Simulation summary

PBEsol gives tetragonal ZrTaC2(110) surface (No. 123) (4.6 Å film) a work function of 3.11 eV.